First-principles data

Formula; Space group; Case; Method; Result
tetragonal Ru₃V₂; I4/mmm; -; AM05; DOS within ~0.2 eV of EF 0.913 states/eV per atom
orthorhombic CHf₂N₃Ti₂; Pmmm; using the Hf₂Zr₂CN₃ cell parameters; rev-vdW-DF2; DOS within ~0.2 eV of EF 0.391 states/eV per atom
B19 IrW; -; ε_biax = +1.5% in the (100) plane, all other strains zero; WC; "DOS within ~0.2 eV of EF 0.648 states/eV per atom; mean magnitude of the group velocity on the Fermi surface 5.525 10⁵ m/s"
orthorhombic Mo₅Ta; Cmmm; -; optB88-vdW; DOS within ~0.2 eV of EF 0.530 states/eV per atom
Sc6Ga2N; Fm-3m; -; SCAN; DOS within ~0.2 eV of EF 0.898 states/eV per atom
tetragonal CaNiRhSi₂; I-4m2; [110] axis strained by +2.4%, remaining dimensions unchanged; HSEsol; "DOS within ~0.2 eV of EF 0.442 states/eV per atom; strain energy 5.069 meV atom⁻¹; tension-positive uniaxial stress 3.822 GPa"
tetragonal CdSeSnTe; P4mm; -; DFT-PBEsol; "DOS within ~0.2 eV of EF 0.220 states/eV per atom; mean magnitude of the group velocity on the Fermi surface 6.090 10⁵ m/s"
cubic AsCuPd₂; Fm-3m; -; DFT-HSE06; "DOS within ~0.2 eV of EF 0.300 states/eV per atom; mean magnitude of the group velocity on the Fermi surface 8.801 10⁵ m/s"
Sc2Rh3Ge; R-3m; -; r2SCAN+SOC; DOS within ~0.2 eV of EF 0.605 states/eV per atom
tetragonal Rh₂Sc₃Zn; P4/mmm; -; vdW-DF-cx; DOS within ~0.2 eV of EF 0.479 states/eV per atom
orthorhombic Mo₂NbV; Imm2; -; r2SCAN+SOC; "DOS within ~0.2 eV of EF 0.647 states/eV per atom; mean magnitude of the group velocity on the Fermi surface 5.494 10⁵ m/s"
tetragonal ScSi₄TiZr₄; P4/m; -; WC; DOS within ~0.2 eV of EF 0.986 states/eV per atom